| formula | case | theory | remark | isotropic hyperfine parameter a for In-115 [MHz] | smallest-magnitude principal value of the ¹¹⁵In hyperfine tensor [MHz] | intermediate-magnitude principal value of the ¹¹⁵In hyperfine tensor [MHz] | ¹¹⁵In hyperfine interaction along the principal axis of strongest coupling [MHz] |
|---|---|---|---|---|---|---|---|
| amorphous InGaZnO4 of low density (5.24 g/cm³) | In atom (neighbours O at 2.08, 2.10, 2.12, 2.13 and 2.14 Å; nearest metal In at 3.23 Å; 4.66 Å from the defect) at an O vacancy (charge +1; the missing O was bonded to 2 In, 1 Ga and 1 Zn; nearest metals Ga at 1.8 Å, Zn at 2.3 Å, In at 2.4 Å, In at 3.1 Å and Ga at 3.7 Å) | LAK on r2SCAN geometries | not checked against measurements; a learned potential made the glass; the isotropic part lacks core polarization; this form is never the stable one in HSE06 | 132 | 129 | 129 | 139 |